Task: estimate the r2SCAN+D4 result for ordered Cd$_{0.8}$Hg$_{0.2}$Se$_{0.4}$Te$_{0.6}$ in R3m, rhombohedral (remark: doubtful: it includes the strain energy of another functional's geometry).
Answer: ΔE$_f$ -0.52 eV atom⁻¹

Q: What does r2SCAN meta-GGA give for monoclinic Ca6STeSe4 in C2/m, monoclinic?
A: The ΔE$_f$ is -2.25 eV atom⁻¹.

Q: What does DFT-LDA give for C$_{10}$HgMn$_2$O$_{10}$ in P$\bar{1}$, triclinic (remark: doubtful: it includes the strain energy of another functional's geometry)?
A: The ΔE$_f$ is -0.77 eV atom⁻¹.

Task: estimate the DFT (PBEsol) result for CaMgZr2O6 in Pmn21.
Answer: ΔE$_f$ -3.26 eV atom⁻¹